- free-standing rhombohedral (R3) HfO2(111) slab with 5 cation layers, indexed on a 5.1 × 5.1 × 5.1 Å cell, 1×2 cell, with 1 × (O²⁻ added on the positive face and O²⁻ taken off on the negative face) per 88 Å² cell, faces named by its polarization as cut: r2SCAN+rVV10 (remark: not checked against measurements; the film left that phase as it relaxed, and what it became depends on the search) mean M–(μ_2-O) bond distance on the face with positive bound charge 1.99 Å, average Bader charge of 2-fold coordinated O on the positive polar surface -1.25 e, mean M–(μ_3-O) bond distance on the face with positive bound charge 2.16 Å, average Bader charge of 3-fold coordinated O on the positive polar surface -1.34 e, mean M–(μ_4-O) bond distance on the face with positive bound charge 2.17 Å, average Bader charge of 4-fold coordinated O on the positive polar surface -1.33 e
- isolated slab with 5 metal-atom layers built from bulk P21/c ZrO2 in the (010) orientation, clean slab: r2SCAN+rVV10 (remark: not checked against measurements; it may have no barrier to the lower form; only metastable) mean M–(μ_2-O) bond distance on the face with the lower vacuum energy level 1.98 Å, mean Bader partial charge of O with cation coordination number 2 at the lower-vacuum-level termination -1.22 e, mean M–(μ_3-O) bond distance on the face with the lower vacuum energy level 2.19 Å, mean Bader partial charge of O with cation coordination number 3 at the lower-vacuum-level termination -1.37 e